tetragonal Al2Cu in I4/mcm, Si_Al defect / RPBE on r2SCAN geometries (remark: not checked against measurements) / dissolution energy of Si with elemental bulk Si and Al as reference states 0.42 eV
Si40C44H60 model of a-SiC:H at 42 at% H, one CO molecule, energetically preferred site in one glass model, centered 2.43 Å from the nearest atom of the unperturbed network, closest approach C–H at 2.40 Å / rev-vdW-DF2 on r2SCAN+rVV10 geometries (remark: not checked against measurements; the glass is a bond-switching model; for the intact gas, which may also react with the glass) / incorporation energy E_inc (free-gas reference, negative means bound) -0.21 eV
cubic Ta in Im-3m, Cu_Ta defect / PBEsol on r2SCAN geometries (remark: not checked against measurements) / dissolution energy of Cu, referenced to bulk Cu 0.72 eV
phosphosilicate glass with one P to eight Si (modelled as Si32P4O74), one He atom, at one cell's lowest site, centred 3.26 Å from the nearest atom of the undisturbed glass, closest contact He to O 3.26 Å / r2SCAN+rVV10 (remark: not checked against measurements; the glass is a bond-switching model) / incorporation energy E_inc (free-gas reference, negative means bound) -0.05 eV / ZPE correction to E_sol 0.01 eV
hydrogenated amorphous silicon carbonitride (SiCN:H) with 21% H (modelled as Si46N32C26H28), one NO molecule, at one cell's lowest site, centred 2.41 Å from the nearest atom of the undisturbed glass, closest contact O to H 2.35 Å / PBE0-D3(BJ) on r2SCAN+rVV10 geometries (remark: not checked against measurements; the glass is a bond-switching model; the search can miss sites where the gas takes an electron or reacts; for the intact gas, which may also react with the glass) / incorporation energy E_inc (free-gas reference, negative means bound) -0.26 eV
cubic AlNi in Pm-3m, Br at a vacancy trap on the Al sublattice, Br coordinated by 8 Ni and 6 Al, vacancy formation energy included, Br referenced to Br2 gas and removed Al to elemental Al / RPBE on rescaled r2SCAN geometries (remark: not checked against measurements) / heat of solution without zero-point correction 4.27 eV / ZPE-corrected solution energy (ZPE from r2SCAN) 4.28 eV
cubic NTi in Fm-3m, Fe_N defect, rich limits from the elemental reference phases or the onset of spontaneous vacancy formation, neglecting secondary compound phases / DFT (r2SCAN) (remark: not checked against measurements) / heat of solution of bulk iron at the Ti-rich limit 4.27 eV / heat of solution of bulk iron at the N-rich limit 6.49 eV
cubic AlRu in Pm-3m, Ag_Ru defect, rich limits from the elemental reference phases or the onset of spontaneous vacancy formation, neglecting secondary compound phases / RPBE on r2SCAN geometries (remark: not checked against measurements) / heat of solution of bulk silver at the Ru-rich limit 0.62 eV / heat of solution of bulk silver at the Al-rich limit -0.65 eV
WSi2 in I4/mmm, Al on W's site / optB86b-vdW on r2SCAN geometries (remark: not checked against measurements; may not be converged with the cell's size) / dissolution energy of Al with elemental bulk Al and W as reference states 3.14 eV
silicon interstitial in amorphous TiN, initially placed in the largest voids and relaxed, averaged over sites / RPBE on r2SCAN geometries (remark: not checked against measurements; a learned potential made the glass; the glass settled further at some sites) / dissolution energy relative to bulk Si 0.64 eV
amorphous SiO2, one HCl molecule, at one cell's lowest site, centred 3.35 Å from the nearest atom of the undisturbed glass, closest contact H to O 2.17 Å / r2SCAN+rVV10 (remark: not checked against measurements; a learned potential made the glass) / incorporation energy E_inc (free-gas reference, negative means bound) -0.42 eV / ZPE correction to E_sol 0.04 eV
La_i in a-SiOCN:H (11% H), q = +2, EF = Eg/2 above the VBM, average of the lowest-energy sites of all cells / DD-PBE0 on r2SCAN geometries (remark: not checked against measurements; the glass is a bond-switching model; charge or spin leaves the guest in some cells) / insertion energy relative to an isolated La atom -4.28 eV
palladium interstitial in amorphous TiN, initially placed in the largest voids and relaxed, averaged over sites / PBEsol on r2SCAN geometries (remark: not checked against measurements; a learned potential made the glass; the glass settled further at some sites) / dissolution energy relative to bulk Pd -0.16 eV
an extra Ru atom in amorphous Al3O3N, charge -1, Fermi level at mid-gap, mean over cells' lowest sites / HSE06 on r2SCAN geometries (remark: not checked against measurements; a learned potential made the glass) / insertion energy relative to an isolated Ru atom 0.00 eV
borophosphosilicate glass (Si28B6P4O75, B:P:Si = 3:2:14), one NH3 molecule, energetically preferred site in one glass model, centered 2.17 Å from the nearest atom of the unperturbed network, closest approach N–B at 1.67 Å / PBE0-D3(BJ) on r2SCAN+rVV10 geometries (remark: not checked against measurements; the glass is a bond-switching model) / incorporation energy E_inc (free-gas reference, negative means bound) -1.07 eV
cubic Ir in Fm-3m, Na_Ir defect / optB86b-vdW on r2SCAN geometries (remark: not checked against measurements) / dissolution energy of Na, referenced to bulk Na 1.51 eV
an extra Ni atom in amorphous Al2O3, charge -1, Fermi level at mid-gap, mean over cells' lowest sites / HSE06 on r2SCAN geometries (remark: not checked against measurements; a learned potential made the glass) / insertion energy relative to an isolated Ni atom 0.67 eV
single Mo interstitial in amorphous SiOₓ, x = 1.5, q = +2, EF = Eg/2 above the VBM, average of the lowest-energy sites of all cells / DFT (r2SCAN) (remark: not checked against measurements; the glass is a bond-switching model; the glass settled further in some cells) / dissolution energy relative to bulk Mo 6.10 eV / insertion energy relative to an isolated Mo atom 0.49 eV
a-Si3N4, one He atom, energetically preferred site in one glass model, centered 2.38 Å from the nearest atom of the unperturbed network, closest approach He–N at 2.43 Å / r2SCAN+rVV10 (remark: not checked against measurements; a learned potential made the glass) / incorporation energy E_inc (free-gas reference, negative means bound) 0.28 eV / ZPE correction to E_sol 0.06 eV
cubic Ni in Fm-3m, He_i defect, ferromagnetic, most stable site, He next to 4 Ni, He taken from He gas / PBEsol on rescaled RPBE geometries (remark: not checked against measurements) / heat of solution without zero-point correction 4.60 eV / E_sol incl. RPBE ZPE 4.67 eV
fluorinated silica glass (SiOF) at 7 at.% F (simulated as Si36F8O68), one triplet O2 molecule, deepest energy well in a single cell, centered 3.15 Å from the closest atom of the undisturbed matrix, with a closest O–O contact of 3.05 Å / rev-vdW-DF2 on r2SCAN+rVV10 geometries (remark: not checked against measurements; the glass is a bond-switching model; the search can miss sites where the gas takes an electron or reacts) / incorporation energy E_inc (free-gas reference, negative means bound) -0.24 eV
organosilicate glass (SiCOH) with two methyl groups to three Si (modelled as Si27C18O45H54), one Xe atom, at one cell's lowest site, centred 2.93 Å from the nearest atom of the undisturbed glass, closest contact Xe to H 3.29 Å / PBE0-D3(BJ) on r2SCAN+rVV10 geometries (remark: not checked against measurements; the glass is a bond-switching model) / incorporation energy E_inc (free-gas reference, negative means bound) -0.25 eV
orthorhombic Si2Ti in Fddd, Hf_Si defect, rich limits from the elemental reference phases or the onset of spontaneous vacancy formation, neglecting secondary compound phases / optB86b-vdW on r2SCAN geometries (remark: not checked against measurements) / heat of solution of bulk hafnium at the Ti-rich limit 0.46 eV / heat of solution of bulk hafnium at the Si-rich limit 1.29 eV
amorphous Si2N2O, one Kr atom, at one cell's lowest site, centred 2.4 Å from the nearest atom of the undisturbed glass, closest contact Kr to O 2.65 Å / r2SCAN+rVV10 (remark: not checked against measurements; a learned potential made the glass) / incorporation energy E_inc (free-gas reference, negative means bound) 1.40 eV / ZPE correction to E_sol 0.02 eV